Computed values

compound; case; theory; remark; segregation energy from a substitutional site in bulk IrAl (negative if bound) [eV]
P_Al at the Σ5 (310)[001] STGB of CsCl-type IrAl; replacing Al at the most compressed boundary site, coverage of one solute atom per 0.85 nm²; r²SCAN; not checked against measurements; -1.45